Simulation summary

* gas-phase electron-impact dissociative ionization NiCl(OH) + e⁻ → OH⁺ + NiCl + 2e⁻: ωB97M-V//ωB97X-D3(BJ) (remark: not checked against measurements; an electronic state is unsure) minimum energy thermochemically required for the reaction at 0 K 16.61 eV